First-principles data

Compound & Case & Theory & Remark & Work function change upon coating [eV] \\
\hline
clean Cu(111) & ordered monolayer of the alkyne C20H38 (R-C≡CH → RCC* + ½ H2, R = octadecyl), areal density 4.55 nm⁻², 1-molecule supercell & BEEF-vdW on rev-vdW-DF2 geometries & this kind of calculation missed its lab check; such changes were mostly too negative & -1.74 \\